Calculated properties

formula; space group; system; method; energy relative to the unstrained cell [meV/atom]; mean in-plane stress, positive in tension [GPa]
fcc Ca; Fm-3m, #225; under biaxial strain of -4.5% in the (001) plane, other dimensions fixed; PET-OMAD-S (machine-learned potential); 20.95; -2.004